| compound | space group | system | theory | remark | result |
|---|---|---|---|---|---|
| monoclinic Mo2Re2S7Se | Pm | neutral vacant Mo site (next to 5 S and 1 Se), cell size N_atoms = 24 | r2SCAN+D3(BJ)-ATM | - | DOS within ~0.4 eV of E_F 0.459 states/eV per atom |
| tetragonal Zr2Ta3C5 | I4/mmm | neutral vacant Ta site (site 2 of 2), cell size N_atoms = 50 | DFT-r2SCAN | - | average outward breathing displacement of the defect's nearest neighbours 0.063 angstrom; maximum displacement of a host atom from its unrelaxed position 0.167 angstrom |
| MgZnBi | - | sheet | TASK | - | work function Φ 3.7 eV |
| Ca5Ag | P4/mmm | (110) surface, 10.7 Å film | DFT-r2SCAN | - | average nearest-neighbour interatomic distance 3.441 angstrom; height difference between the highest and lowest nuclei in the film 8.248 angstrom; minimum nearest-neighbour distance 3.033 angstrom |
| trirutile-type MgBi2O6 | - | N replacing O (site 1 of 2), site fraction 1/24 | DFT-r2SCAN | - | total magnetic moment per cell 1 μ_B; largest local spin magnetic moment μ_spin 0.862 μ_B |
| monoclinic Al4Se3S3 | Cm | - | r2SCAN+D3(BJ) | - | volume 21 Å^3/atom |
| triclinic MoW3Os2Te8 | P1 | - | DFT-PBEsol | - | volume 25 Å^3/atom |
| tetragonal FrK2CrO4 | I-42m | - | DFT-PBEsol | - | bulk modulus B 35 GPa |
| rhombohedral Sr2TeBr2 | R-3m | two-dimensional crystal, 3-layer | optB88-vdW | - | electron affinity 3.2 eV |
| cubic Ag3Hg | Pm-3m | Sn replacing Hg, site fraction 1/8 | HSE03 | - | DOS within ~0.4 eV of E_F 0.236 states/eV per atom |
| (11-20) rhombohedral Cr2C surface | R-3m | slab thickness = 6.9 Å | DFT-r2SCAN | - | DOS within ~0.2 eV of E_F 0.815 states/eV per atom; spin polarisation in the vicinity of the Fermi level 22.41 %; largest local spin magnetic moment μ_spin 2.331 μ_B |
| monoclinic Ga3B5In4P8As4 | C2 | - | PET-OMat-S (machine-learned potential) | - | Voigt–Reuss–Hill shear modulus 48.67 GPa; E_VRH 122.8 GPa; maximum phonon frequency at Γ (simulation cell) 626.4 cm-1; mixing enthalpy with respect to Pmm2 Ga2InP2As and Pmm2 B2InP2As 45.12 meV per atom; Voigt-Reuss-Hill Poisson ratio ν_VRH 0.261; Vickers hardness H_V from an empirical formula 7.350 GPa |
| cubic Sr4Al6O12S | I-43m | - | evGW0@r2SCAN | - | theoretical maximum gap around the Fermi energy 5.843 eV; theoretical HOMO-LUMO gap 5.843 eV |
| MgCd3STe3 | P3m1 | - | mBEEF | - | electron band mass 0.14 m0 |
| (100) orthorhombic NbRh surface | Pmma | slab thickness = 20.4 Å | DFT (LDA) | doubtful: it includes the strain energy of another functional's geometry | surface energy γ 2.6 J m-2 |
| monoclinic SrAuBiSe3 | P2_1/m | neutral Sr on the Bi site, cell size N_atoms = 24 | rev-vdW-DF2 | - | theoretical HOMO-LUMO gap 0.000 eV |